Calculated properties

The reaction Fe(CH3)2* → Fe vacancy + Fe(CH3)2(g) at a top Fe atom (originally bonded to 5 Cl) on FeCl2(10-14) (1.50 nm² surface cell) was studied in RPBE//r2SCAN+rVV10 (remark: not checked against measurements; another spin state is close in energy; includes a rearrangement of the surface; its electronic state is in doubt; the vacancy's form may be peculiar to r2SCAN+rVV10), where its desorption energy of the etch product equals 0.84 eV. Within HSE06 on r2SCAN+rVV10 geometries, (Zn, Ge)-codoped w-AlN with Zn on 4.17% and Ge on 4.17% of cation sites (zero pressure, single Al44Zn2Ge2N48 SQS realization, lowest switching path found with all atoms free to move independently, 48 f.u.) (remark: not checked against measurements) is found to have a switching barrier of 90.1 meV per formula unit. Zn_i in zinc-blende GaAs (charge state +1, 1 unpaired electron) was studied in DFT-HSE06 (remark: from a small supercell, whose images affect the defect strongly), where its on-site force constant of Zn (in any direction) equals 5.1 eV/Å². thermal ALD of Ru on Ru(10-15) from Ru(dmpd)2, then O3, then H2 (doses: 10 Pa for 2 s then 100 Pa for 10 s then 100 Pa for 10 s, with 5 s purges, dmpd: 2,4-dimethylpentadienyl) was studied in a mean-field microkinetic model on rev-vdW-DF2 (worse than guessing on published processes) (remark: this model missed its lab check; every site acts as a step edge in the model; the precursor already loosens a ligand as it lands; the model has no sink for the precursor's carbon, so any that stays limits growth; the precursor may go on decomposing, so the real window may end far lower; the film may be impure; by-products leave only because the model's crowding weakens their binding), where its lowest temperature of the ALD window (scanned from 50 to 400 °C) equals 100 °C. Ta/Al(111) (single adatom, B step, triangular microfacet) was studied in RPBE (remark: the same calculation in r2SCAN+rVV10 missed its lab check on barriers; the adatom is metastable, as it's lower once it enters or rearranges the surface; it may sink or react before it hops), where its hopping barrier on the upper terrace equals 0.170 eV. gaseous Y(SiH3)3 (name: tris(silyl)yttrium) was studied in binary-encounter-Bethe (BEB) theory on G0W0 levels//ωB97X-D3(BJ) (remark: not checked against measurements), where its total electron-impact ionization cross section at 10 eV equals 0.775 Å², its total electron-impact ionization cross section at 12 eV equals 2.28 Å², its total electron-impact ionization cross section at 15 eV equals 6.33 Å², its total electron-impact ionization cross section at 20 eV equals 11.8 Å², its total electron-impact ionization cross section at 30 eV equals 17.8 Å² and its total electron-impact ionization cross section at 50 eV equals 20.8 Å². Within transition-state theory on rev-vdW-DF2//r2SCAN+rVV10, the ligand transfer F* + SiFCl3 → Cl* + SiF2Cl2, which hands Cl to a top Zn atom (originally bonded to 4 F and 1 O) on fluorinated wurtzite ZnO(10-10), with 11.9 F per nm² (1.34 nm² cell) (remark: r2SCAN+rVV10 missed its lab check on barriers; the surface is metastable, as it has a lower form) is found to have a log10 of the rate of crossing the barrier in s⁻¹ (from the gas at 1 Torr, per free site, 150 °C) of -1.6, a log10 of the rate of crossing the barrier in s⁻¹ (from the gas at 1 Torr, per free site, 250 °C) of -1.1, a log10 of the rate of crossing the barrier in s⁻¹ (from the gas at 1 Torr, per free site, 350 °C) of -0.8, a log10 of the rate constant of crossing the barrier in s⁻¹ (from the adsorbed state, 150 °C) of 6.0, a log10 of the rate constant of crossing the barrier in s⁻¹ (from the adsorbed state, 250 °C) of 7.2 and a log10 of the rate constant of crossing the barrier in s⁻¹ (from the adsorbed state, 350 °C) of 7.9. Va_Ge-Va_Ge in diamond-cubic Ge [#227] (lowest formation energy configuration for each q) was studied in DFT-HSE06 (remark: the spin is unsure), where its transition level above valence band (-2/-3) equals 0.63 eV, its pressure coefficient of the transition level's height above the valence band (-2/-3) equals 7 meV/GPa and its pressure coefficient of the transition level's depth below the conduction band (-2/-3) equals 43 meV/GPa. a bilayer of α-In2Se3-type In2S3 (fourfold side down) on α-In2Se3-type In2S3 (fourfold side up) midway between AcBbA BcCaB and AcBbA CaAbC stacking (at +2% biaxial strain, sites lettered from the bottom, anions in capitals) was studied in r2SCAN+rVV10 (remark: not checked against measurements; a layer's own planes slip at some shifts, so it may keep its form only by symmetry), where its energy relative to AcBbA BcCaB stacking equals 23.84 meV per unit cell and its interlayer spacing between the facing atomic planes equals 3.139 Å. the aqueous reaction of H3PO4 with Si(NH2)3–NH2 (a molecular model of silicon nitride) to cleave the Si–N linkage (no added explicit water, 1 mol L⁻¹ etchant, associative reaction path) was studied in DLPNO-CCSD(T)/CBS//B3LYP-D4 plus ωB97M-V/SMD solvation (remark: this method missed its lab check; the change with temperature is unreliable; ωB97M-V's Si-N barriers are far below those from measured etch rates), where its log10 of the Eyring rate per bond in s⁻¹ (80 °C, 1 mol/L of etchant) equals 7.8 and its log10 of the Eyring rate per bond in s⁻¹ (160 °C, 1 mol/L of etchant) equals 9.2. Within PBEsol + Landauer transport, the Ni-decorated bcc Mo Σ11(332)[1-10] symmetric tilt GB (substitutional at Mo site, 1.07 solute atoms/nm²) (remark: the same calculation in r2SCAN missed its lab check on pure metals' clean boundaries; may not be converged) is found to have a specific resistance added to the clean boundary's of -0.081 fΩ m², a specific resistance of 0.804 fΩ m², a mean electron reflection probability of 50.1 % and a Landauer conductance per area of 0.6227 ×10¹⁵ S/m². C on Si's site (charge -1; spin moment 1 μB; 2.3 Å into the 4H-SiC from the interface; nearest its centre are C at 0.0 Å, C at 1.6 Å and C at 1.6 Å) in a stack of SiO2 on 4H-SiC(1-100) was studied in PBEsol on HSE06 geometries (remark: atoms' shifts narrowly missed their lab check; one small model of the interface), where its initial-state C 1s binding-energy shift caused by the defect (mean over 3 atoms 1.6 Å from the defect's centre) equals 0.19 eV, its initial-state Si 2p binding-energy shift caused by the defect (one atom 2.6 Å from the defect's centre) equals -0.45 eV, its initial-state Si 2p binding-energy shift caused by the defect (one atom 2.7 Å from the defect's centre) equals -0.48 eV, its initial-state Si 2p binding-energy shift caused by the defect (mean over 2 atoms 2.8 Å from the defect's centre) equals -0.45 eV, its initial-state C 1s binding-energy shift caused by the defect (one atom 2.8 Å from the defect's centre) equals -2.02 eV and its initial-state Si 2p binding-energy shift caused by the defect (one atom 2.9 Å from the defect's centre) equals -0.40 eV. N_O-Al_Zr in baddeleyite (ZrO2) (charge +1, spin 1/2, on the O site with 3 Zr at a mean 2.09 Å, about C1 symmetry, nucleus: Zr with 7 O at 2.01 to 2.36 Å, 3.28 Å from the atom with the most spin) was studied in DFT-HSE06 (remark: this charge is never the stable one; the isotropic part is numerically unsure by about 3 MHz; the isotropic part lacks core polarization), where its isotropic ⁹¹Zr hyperfine coupling a equals -9.24 MHz. Within r2SCAN+rVV10, a surface Ta atom (bonded to 10 Ta, and to O of the adsorbate; 0.1 Å above the adsorbate-free surface's top heavy atom; one of 2 alike) beside reacted OH (split into O (on Ta) and H (on Ta)) on bare Ta(110) (coverage 0.81 per nm²) (remark: other products may be lower) is found to have a shortest bond length Ta-Ta of 2.79 Å, a longest bond length Ta-Ta of 3.47 Å and a bond length Ta-O (to the adsorbate) of 2.06 Å. Within PBEsol on r2SCAN geometries, W-site Re in amorphous Ru46W28N26 (unweighted average over sites) (remark: not checked against measurements; a learned potential made the glass; only 2 sites gave a value) is found to have a substitution energy (against bulk Re and bulk W) of 0.68 eV. An O atom (bonded to 3 Ga; 3.81 Å from the defect) at an O vacancy holding two H (charge +2; as one H on metal and a hydroxyl; the missing O was bonded to 3 Ga; nearest metals Ga at 1.8 Å, Ga at 1.9 Å, Ga at 2.3 Å, Ga at 3.0 Å and Ga at 3.7 Å) in amorphous Ga2O3 was studied in HSE06 on r2SCAN geometries (remark: such values missed their lab check; a learned potential made the glass), where its quadrupole coupling C_Q of ¹⁷O equals 6.61 MHz. Within r2SCAN ΔSCF on r2SCAN+rVV10 geometries, a Ga atom (bonded to 3 C, and to N of the surface) of intact adsorbed GaEt3 on TaN(100) (cubic, clean, distorted) (adsorbate coverage of 0.65 per nm²) (remark: its lab check passed, but had no case like this; the thin slab distorts; the surface is metastable, as it has a lower form; the slab is probably too thin, so it may be 0.4 eV off; its calibration, in a metal, may not carry over) is found to have a core-level Ga 2p3/2 binding energy (from the Fermi level, calibrated to one measured line) of 1117.11 eV. Ir_Al in wurtzite AlN [#186] (N↑ − N↓ equivalent to 2 μB at q = -2 and 1 μB at q = -3, higher-lying local minimum at q = -3) was studied in HISS (remark: such values missed their lab check), where its vertical photoionization energy (electron release from charge -3) equals 1.75 eV, its vertical emission energy if radiative (hole capture at charge -3) equals 4.87 eV and its vertical photoionization energy (hole release from charge -2) equals 6.59 eV. Within DFT-r2SCAN, oxygen vacancy in amorphous In–Hf–Zn–O (In:Hf:Zn = 3:1:2) (remark: a learned potential made the glass; not checked against measurements; the RPA puts such levels lower in energy; some of its traps are shallow in r2SCAN, and may ionise in a larger cell; leaves out sites that trap nothing; at some sites another trap is over 1 eV lower) is found to have a standard deviation over sites of the transition level (+2/0) of 0.51 eV, a standard deviation over sites of the transition level (+2/0, after any downhill hop at each charge) of 0.44 eV and a standard deviation over sites of the transition level (+2/0, with both charges kept at one site) of 0.38 eV. Within DFT-HSE06, interstitial hydrogen near the interface of SiO2 with Si0.5Ge0.5(001) pseudomorphically strained to Si (depth 8.6 Å in Si0.5Ge0.5 from interface 1, 1 Ge + 1 Si neighbours for q = +1, 1 Si for q = -1) (remark: one site in one model; includes a wider rearrangement of the stack; this method missed its lab check; includes rebonding) is found to have a mass-weighted displacement ΔQ between the charge states (+1/-1) of 23.4 amu^½ Å. interstitial H beneath the TiN(100) surface (H in its lowest-energy position at 2.15–4.3 Å depth, 1.4 atoms nm⁻²) was studied in r2SCAN+rVV10 on rescaled rev-vdW-DF2 geometries (remark: the same calculation in rev-vdW-DF2 missed its lab check on pure metals), where its absorption energy (H taken from gaseous ½ H2, negative if exothermic) equals 2.39 eV. S on N's site next to a vacancy of Ga in wurtzite GaN [P63mc] (net spin 2 μB at charge 0 and 1 μB at charge -1) was studied in DFT-r2SCAN (remark: from an extrapolated curve; such barriers missed their lab check, and real ones can be far lower), where its classical capture barrier from the configuration-coordinate curves (electron capture at charge 0) equals 0.79 eV. a shorted capacitor of polar (Pca21) ZrO2 (111) between Ru(0001) electrodes (6 cation planes thick, hcp Ru strained to fit the film, abrupt single-domain model, polarization counted from cubic fluorite, with 1 O removed for each outermost cation at its top interface, polarized away from the top interface, planes counted from the interface that the polarization points away from) was studied in r2SCAN+rVV10 (remark: not checked against measurements), where its density of states at the Fermi level in cation plane 1 equals 0.20 per eV per cation, its density of states at the Fermi level in cation plane 2 equals 0.0087 per eV per cation, its density of states at the Fermi level in cation plane 3 equals 0.00046 per eV per cation, its density of states at the Fermi level in cation plane 4 equals 0.00037 per eV per cation, its density of states at the Fermi level in cation plane 5 equals 0.0063 per eV per cation and its density of states at the Fermi level in cation plane 6 equals 0.13 per eV per cation. Within r2SCAN ΔSCF on r2SCAN+rVV10 geometries, an N atom (in C8H23N4Ta; bonded to 2 C and Ta; accepting an H bond from O; one of 3 alike) of the adsorbed product of the step O-Ta(NMe2)4* + H → O-Ta(NMe2)3(NMeCH2)* + H2 (earlier: Ta(NMe2)5 binds at O-H and loses NMe2 as HNMe2) on α-cristobalite SiO2(101) with 4.9 single silanols per nm² (coverage 0.61 per nm²) (remark: its lab check passed, but had no case like this; the product may have lower forms) is found to have a core-level N 1s binding energy (from the vacuum level of the adsorbate-free surface, calibrated to one measured line) of 403.52 eV. Within RPBE ΔSCF on r2SCAN+rVV10 geometries, a Cl atom (bonded to S; one of 2 alike) of intact adsorbed SOCl2 on Ir(111)-(2×2) with 0.25 ML of O in fcc sites (adsorbate coverage of 0.98 per nm²) (remark: not checked against measurements; at best metastable, as a reacted form is lower) is found to have a core-level Cl 2p3/2 binding-energy shift (relative to Cl bonded to S in gaseous SOCl2, after adding the adsorbate-free surface's work function) of -2.94 eV. anatase TiO2 (I41/amd) with Sb on 3.12% of the Ti sites (9.1×10²⁰ cm⁻³) (periodic array of neutral dopants, at the undoped r2SCAN lattice, no spin-orbit coupling) was studied in LAK on r2SCAN geometries (remark: not checked against measurements), where its Fermi level above the conduction band edge equals 0.299 eV. Within RPBE//rev-vdW-DF2, Ta(CH3)3Cl2/Si-terminated TaSi2(10-12) with an I precoverage of 6.5 nm⁻² (surface cell area 1.53 nm²) (remark: the same calculation in rev-vdW-DF2 missed its lab check on clean surfaces; the surface itself rearranges; an adsorbed state may be short-lived; the search may have missed a lower arrangement of the layer; it binds differently on the clean surface) is found to have a change in adsorption energy from the clean surface (positive if weaker) of -0.59 eV. Within DFT-PBEsol, N1 Zr1 [#225] (isotropic in-plane tensile strain, (111) orientation, out-of-plane lattice spacing optimized) is found to have a mean in-plane true stress (at 0.8% biaxial strain) of 3.59 GPa, a mean in-plane true stress (at 2% biaxial strain) of 8.72 GPa, a mean in-plane true stress (at 4% biaxial strain) of 16.9 GPa, a mean in-plane true stress (at 6% biaxial strain) of 24.4 GPa, a mean in-plane true stress (at 8% biaxial strain) of 30.7 GPa and a mean in-plane true stress (at 10% biaxial strain) of 36.1 GPa. (001) cleavage with Co replacing Mo atoms at the fracture plane in Mo1 Si2 [#139] (C11b structure, Co sheet of 2.44 nm⁻² or 1 per 4 primitive surface cells, uncharged cell, fracture plane between atomic layers spaced 1.33 Å, Si outermost on each face) was studied in PBEsol on rescaled r2SCAN geometries (remark: not checked against measurements), where its change in the rigid work of separation per Co atom (from the pure crystal's) equals -1.17 eV, its peak traction (in rigid separation, estimated at r2SCAN's peak opening) equals 33.3 GPa and its relative change in the peak traction (from the pure crystal's, estimated at r2SCAN's peak opening) equals -7.0 %. gaseous Si(vinyl)F3 (name: trifluoro(vinyl)silane) was studied in G0W0@ωB97X-D3(BJ)//ωB97X-D3(BJ), where its binding energy of occupied level 7 (counted from the highest, with levels of like energy grouped) equals 16.7 eV, its binding energy of occupied level 8 (counted from the highest, with levels of like energy grouped) equals 17.7 eV, its binding energy of occupied level 9 (counted from the highest, with levels of like energy grouped) equals 18.2 eV, its binding energy of occupied level 10 (counted from the highest, with levels of like energy grouped) equals 18.2 eV and its binding energy of occupied level 11 (counted from the highest, with levels of like energy grouped) equals 19.7 eV. An O atom (neighbours Ga at 1.86 Å (which has 4 O), In at 2.18 Å (5 O), In at 2.41 Å (5 O), In at 2.42 Å (6 O); 2.45 Å from the defect) at interstitial H (charge -1; as H on metal; nearest metals In at 1.9 Å, In at 2.1 Å, Ga at 2.3 Å, Ga at 2.6 Å and In at 2.8 Å) in amorphous indium gallium zinc oxide with an atomic ratio of In:Ga:Zn = 10:1:1 was studied in DFT-r2SCAN (remark: such values missed their lab check; a learned potential made the glass; usually not the lowest form at this charge), where its quadrupole coupling C_Q of ¹⁷O equals 3.70 MHz and its field-gradient asymmetry η equals 0.62. Ge_Hf in ordered Hf0.5Zr0.5O2 [#7] (spin magnetic moments of 0 and 1 μB in charge states 0 and -1, respectively) was studied in DFT-r2SCAN (remark: one charge is never the lowest (negative U); such values missed their lab check), where its relaxation energy (charge 0, from the geometry of charge -1) equals 1.63 eV.